According to r2SCAN meta-GGA, a (101) slab of schiavinatoite (BNbO₄) (outermost layer BO, subsurface O) has an E_CBM − E_SS (lowest unoccupied surface state) of 0.23 eV and a tensile surface stress τ averaged over in-plane directions of 3.4 N/m.
At the r2SCAN meta-GGA level, a (010) slab of Ge₂NiY (Cmcm, #63) (outermost layer Ge, subsurface Y) shows an outward displacement of the outermost Ge atoms relative to the slab centre of -0.09 Å.
At the r2SCAN meta-GGA level, W on Hf's site next to a vacancy of O in HfZrO4 (Pc) (an ordered alloy) (remark: some electrons of W_Hf–v_O(-4) may be the host's own; some electrons of W_Hf(-3) may be the host's own) shows an association energy (W_Hf³⁻ + Vac_O⁻ ⇌ (W_Hf–Vac_O)⁴⁻, positive if bound) of 1.48 eV.
At the r2SCAN meta-GGA level, the (101) surface of Sr2Ti2As2OF2 (I4/mmm) (ending in TiO over Sr and, on the other side, ending in Sr over F) shows a surface energy averaged over both terminations of 1.06 J m⁻² and a mean direction-averaged surface stress (tensile positive) of 0.9 N/m.